Calculated properties

Compound & Symmetry & Theory & Result \\
\hline
monoclinic RbAgZnCl$_{4}$ & No. 11 & r²SCAN+rVV10 shifted to the HSE06 gap & zero-frequency electronic refractive index 1.74; ε$_{∞}$ 3.04; real refractive index (589 nm) 1.77; birefringence Δn at long wavelengths 0.036; double refraction for 589 nm light 0.038; Abbe number 43 \\
monoclinic Rb$_{3}$Nb$_{6}$SBr$_{17}$ & No. 15 & r²SCAN+SOC & hole-band spin splitting 0.00 meV; α (VB spin splitting) 0.00 eV Å; spin splitting of the conduction band 0.00 meV; CB spin-splitting coefficient α 0.00 eV Å \\
TaMoRuPt & Pmmm & DFT (r2SCAN) & shear modulus μ 133 GPa; tensile modulus 345 GPa; Poisson ratio 0.30; mass per unit volume 15.5 g/cm3; B 284 GPa; universal anisotropy 1.0 \\
orthorhombic CaAu$_{3}$Al$_{2}$ & No. 62 & DFT (r2SCAN) & mean Ca Bader volume 14.9 Å³; mean Au Bader volume 30.2 Å³; mean Al Bader volume 7.3 Å³ \\
monoclinic C$_{4}$H$_{3}$CuI$_{2}$N$_{2}$ & No. 14 & r²SCAN+rVV10 & elastic stiffness constant C$_{46}$ 3.3 GPa \\
tetragonal Np$_{2}$Pt$_{2}$In & No. 127 & DFT (r2SCAN) & Fermi-level density of states g(E$_{F}$) in the presence of SOC 0.78 per eV per atom \\
tetragonal Pt$_{4}$Cu$_{3}$Ge & No. 139 & DFT (r2SCAN) & mean Pt Bader volume 17.1 Å³; mean Cu Bader volume 10.1 Å³; mean Ge Bader volume 11.2 Å³ \\
monoclinic Co(VO)$_{2}$(PO$_{4}$)$_{2}$ & No. 14 & r²SCAN+U & avg. Bader charge (Co) 1.49 e; avg. Bader charge (V) 2.24 e; avg. Bader charge (P) 3.90 e; avg. Bader charge (O) -1.38 e \\